| crystal | symmetry | case | functional | remark | γ_surf [J/m²] |
|---|---|---|---|---|---|
| ScPdAuAg | I-4m2 | (100) surface, 8.0 Å film | DFT (r2SCAN) | - | 1.45 |
| InMgLi2 (110) | Fm-3m | d_slab = 7.0 Å | hybrid DFT (HSE06) | doubtful: it includes the strain energy of another functional's geometry | 0.74 |
| Pt4Ru5 (110) | I4/mmm | d_slab = 11.5 Å | hybrid DFT (HSE06) | doubtful: it includes the strain energy of another functional's geometry | 2.44 |
| clinopyroxene ZnCaGe2O6 (001) | - | d_slab = 5.2 Å | DFT (r2SCAN) | - | 1.00 |